Simulation summary

A phosphorus-on-selenium substitution (next to 4 Zn) in CdZn₇S₆Se₂ [P1] (substituted fraction x = 1/4) was studied in HSE, where its substitution energy equals 2.50 eV.
A neutral hydrogen vacancy in CsNa₂H₂F [Immm] (30-atom cell, μi = μi(pure element)) was studied in SevenNet-0 (machine-learned potential) (remark: doubtful: it relaxed to a cell whose proportions differ from the given one's by over 8%), where its formation energy equals 0.30 eV.